Sc4CS3 [I4/mmm]; r2SCAN; cell volume per atom 16.6 Å³ per atom
Ga3In3S3Te2Se [P31m]; LDA; cell volume per atom 26.1 Å³ per atom
InB5P4As2 [P3m1]; PET-OMat-S (machine-learned potential); cell volume per atom 14.7 Å³ per atom
In4Sr [I4/mmm]; PET-MAD-S 1.6 (machine-learned potential); cell volume per atom 29.0 Å³ per atom
Hf2V3Pt [R-3m], +1.5% uniaxial strain along [0001]; HSEsol+SOC; cell volume per atom 15.8 Å³ per atom
ordered ZrZnGa0.5Al0.5 [P-6m2]; HSEsol; cell volume per atom 16.9 Å³ per atom
K2Li2SnTe4 [Fmm2], +1.2% biaxial strain in the (001) plane; r2SCAN; cell volume per atom 32.9 Å³ per atom
fluorine [Fmmm], under 1 GPa; LDA; cell volume per atom 11.0 Å³ per atom